Computed values

1. diamond cubic silicon, Sb_Si–C_Si center, charge 0, spin 1/2, about C3v symmetry, nucleus: Si with 1 C at 1.94 Å and 3 Si at 2.36 to 2.41 Å, 1.94 Å from the atom with the most spin, mean of 3 alike: PBEsol on HSE06 geometries (remark: the isotropic part lacks core polarization) ²⁹Si isotropic hyperfine coupling constant 3.28 MHz, silicon-29 dipolar hyperfine coupling constant (A∥ − A_iso)/2 -0.51 MHz